Relaxed structures from a DFT study of the reaction SiH2I2* → SiHI2* + H* on Si-terminated MnP-type RhSi(011) (axes b < a < c) precovered with 4.4 CH2CHCH2 per nm²

They can include metastable forms and reference structures, such as a clean host or a free molecule. Learned potentials proposed many of the starting structures, and made any amorphous part.

A slab (C21H35Rh48Si48), relaxed in rev-vdW-DF2 with the first 48 atoms held:
152
Lattice="13.2151 0 0 -5.5688 11.9845 0 0 0 25" pbc="T T F"
Si 12.645 1.027 6
Si 5.431 1.414 6
Si 7.949 4.023 6
Si 0.735 4.41 6
Si 3.253 7.019 6
Si 9.255 7.406 6
Si -1.443 10.016 6
Si 4.559 10.403 6
Rh 10.353 0.718 6.726
Rh 1.421 2.201 6.726
Rh 5.657 3.714 6.726
Rh 9.94 5.197 6.726
Rh 0.961 6.71 6.726
Rh 5.244 8.194 6.726
Rh -3.735 9.707 6.726
Rh 0.548 11.19 6.726
Rh 3.475 0.243 6.992
Rh 7.711 1.756 6.992
Rh -1.221 3.239 6.992
Rh 3.015 4.752 6.992
Rh 7.298 6.235 6.992
Rh -1.681 7.748 6.992
Rh 2.602 9.231 6.992
Rh 6.838 10.744 6.992
Si 3.701 2.543 7.718
Si 9.702 2.93 7.718
Si -0.995 5.539 7.718
Si 5.006 5.926 7.718
Si 7.524 8.535 7.718
Si 0.31 8.922 7.718
Si 2.828 11.531 7.718
Si -4.386 11.918 7.718
Si 0.161 2.173 8.795
Si 6.162 2.559 8.795
Si 8.68 5.169 8.795
Si 1.466 5.556 8.795
Si 3.984 8.165 8.795
Si -3.23 8.552 8.795
Si -0.712 11.161 8.795
Si 5.289 11.548 8.795
Rh 6.848 0.35 9.521
Rh 11.084 1.863 9.521
Rh 2.152 3.346 9.521
Rh 6.388 4.859 9.521
Rh -2.544 6.343 9.521
Rh 1.692 7.856 9.521
Rh 5.975 9.339 9.521
Rh -3.004 10.852 9.521
Rh 4.242 1.405 9.741
Rh 3.741 5.934 9.694
Rh 8.049 7.378 9.746
Rh 3.356 10.381 9.717
Rh 7.566 11.928 9.705
Rh 8.455 2.959 9.753
Rh -0.443 4.419 9.754
Rh -0.94 8.944 9.774
Si 4.41 3.725 10.438
Si 9.115 0.729 10.451
Si 1.925 1.085 10.485
Si 10.49 4.072 10.497
Si 5.768 7.068 10.484
Si 8.245 9.716 10.459
Si 1.061 10.066 10.531
Si -0.278 6.713 10.558
Si 9.507 6.403 11.642
Si 5.634 0.331 11.67
Si 11.633 0.833 11.716
Si 0.918 3.392 11.703
Si 6.901 3.763 11.672
Si 2.218 6.78 11.662
Si 4.762 9.388 11.67
Si -2.454 9.76 11.73
Rh 3.003 4.532 12.128
Rh 3.261 0.128 12.175
Rh 7.693 1.535 12.177
Rh 2.434 9.148 12.219
Rh 6.837 10.581 12.152
Rh -1.431 3.167 12.25
Rh -1.677 7.542 12.296
Rh 4.967 2.497 12.402
Rh 7.178 6.11 12.364
Rh 4.495 7.097 12.4
Rh 8.788 8.572 12.402
Rh 4.138 11.566 12.374
Rh 0.67 1.131 12.468
Rh 9.108 4.108 12.47
Rh 0.315 5.524 12.608
Rh -0.229 10.09 12.612
Si 2.695 2.293 13.231
Si 5.148 4.901 13.197
Si 6.445 8.376 13.234
Si 9.887 1.898 13.286
Si -2 5.318 13.266
Si 0.581 7.938 13.314
Si -4.228 10.903 13.313
Si 1.928 11.312 13.251
C 8.005 6.128 14.416
H 4.801 0.056 14.491
C 8.931 5.008 14.502
H 2.382 5.64 14.481
H 8.503 7.09 14.61
C 4.841 2.807 14.68
H 0.807 3.723 14.729
C 1.325 5.828 14.707
C -0.171 11.155 14.73
H 5.558 1.992 14.838
H 8.476 4.066 14.848
C 0.462 4.752 14.837
H -1.915 9.888 14.795
C -0.833 9.945 14.876
C 3.41 2.511 15.016
C 5.347 4.171 14.974
C 10.334 5.277 14.972
H 7.092 6.034 15.014
H 3.847 8.349 14.97
C 0.943 7.229 15.074
C 6.012 8.685 15.102
H 5.901 9.784 15.136
C 1.271 11.376 15.059
H 12.209 1.11 15.209
C 10.053 1.559 15.192
H 6.411 4.165 15.249
C -4.28 10.574 15.236
H 9.698 0.516 15.3
H -3.905 9.538 15.349
H -0.467 4.875 15.391
H -0.357 9.148 15.439
H 7.855 10.536 15.448
H 10.729 4.417 15.531
C 4.74 8.042 15.534
H 7.033 0.349 15.565
H 3.283 1.565 15.559
H 2.926 3.323 15.58
H -2.782 6.195 15.575
H 1.729 7.768 15.625
C 11.434 1.69 15.73
H 9.344 2.201 15.747
H 4.768 4.721 15.731
H 0.018 7.216 15.674
H 1.695 10.549 15.651
H 6.85 8.412 15.763
H -2.523 11.55 16.147
C -3.614 11.484 16.205
C 4.61 7.16 16.533
C 11.793 2.456 16.768
H 3.641 6.732 16.797
C 1.32 0.204 17.149
H -0.385 2.515 17.1
H 5.469 6.842 17.131
H 0.236 0.153 17.27
H 11.059 3.041 17.328
H 1.866 0.852 17.838
